Q: What does r2SCAN+rVV10 give for tetragonal (P42/nmc) HfO2:Tm with Tm at a cation-site fraction of 12.5% and compensating V_O at an O-site fraction of 3.12% (0 GPa, Hf28Tm4O62 quasirandom supercell, single configuration) (remark: the tetragonal cell is distorted, and is tetragonal only on average)?
A: The average bond distance of Tm to its bonded neighbors is 2.301 angstrom, the average bond distance of Hf to its bonded neighbors is 2.137 angstrom and the average bond distance of O to its bonded neighbors is 2.154 angstrom.